DFT results

Task: estimate the r2SCAN with spin–orbit coupling result for CsVO2(NO3)2 (P212121).
Answer: valence-band spin splitting Δ$_{v}$ 0.00 meV and conduction band spin-splitting energy 0.00 meV

Q: What does r2SCAN with spin–orbit coupling give for ThRb$_{2}$F$_{6}$ (P$\bar{6}$2m)?
A: The valence-band spin splitting Δ$_{v}$ is 34 meV and the conduction band spin-splitting energy is 0.00 meV.

Q: What does r2SCAN with spin–orbit coupling give for AgPS$_{2}$ (C2/c)?
A: The valence-band spin splitting Δ$_{v}$ is 0.00 meV, the valence-band spin-splitting strength α$_{v}$ is 0.00 eV Å, the conduction band spin-splitting energy is 0.00 meV and the spin-splitting coefficient α$_{CB}$ is 0.00 eV Å.

Q: What does r2SCAN with spin–orbit coupling give for Na$_{10}$O$_{3}$Cl$_{4}$ (I4/mmm)?
A: The valence-band spin splitting Δ$_{v}$ is 0.00 meV, the valence-band spin-splitting strength α$_{v}$ is 0.00 eV Å, the conduction band spin-splitting energy is 0.00 meV and the spin-splitting coefficient α$_{CB}$ is 0.00 eV Å.

Q: What does r2SCAN with spin–orbit coupling give for CsHBr2 (I4/mcm)?
A: The valence-band spin splitting Δ$_{v}$ is 0.00 meV, the valence-band spin-splitting strength α$_{v}$ is 0.00 eV Å, the conduction band spin-splitting energy is 0.00 meV and the spin-splitting coefficient α$_{CB}$ is 0.00 eV Å.

Q: What does r2SCAN with spin–orbit coupling give for Na$_{2}$Pb$_{2}$C$_{3}$O$_{9}$ (Amm2)?
A: The valence-band spin splitting Δ$_{v}$ is 0.00 meV, the valence-band spin-splitting strength α$_{v}$ is 0.10 eV Å, the conduction band spin-splitting energy is 91 meV and the spin-splitting coefficient α$_{CB}$ is 0.58 eV Å.

Task: estimate the r2SCAN with spin–orbit coupling result for LiK$_{2}$Te$_{2}$ (C2/m).
Answer: valence-band spin splitting Δ$_{v}$ 0.00 meV, valence-band spin-splitting strength α$_{v}$ 0.00 eV Å, conduction band spin-splitting energy 0.00 meV and spin-splitting coefficient α$_{CB}$ 0.00 eV Å

Task: estimate the r2SCAN with spin–orbit coupling result for PdZnP$_{2}$O$_{7}$ (Imma).
Answer: valence-band spin splitting Δ$_{v}$ 0.00 meV, valence-band spin-splitting strength α$_{v}$ 0.00 eV Å, conduction band spin-splitting energy 0.00 meV and spin-splitting coefficient α$_{CB}$ 0.00 eV Å